With mBJ, we obtain for rutile (TiO2) a calculated energy gap of 2.73 eV. In experiments on it, the band gap is 3.05 eV (rutile, crystalline).
With HSE06@PBE, we obtain for rhombohedral BaAl2ZrO6 (R32) (under an applied pressure of 4 GPa) a calculated energy gap of 4.99 eV.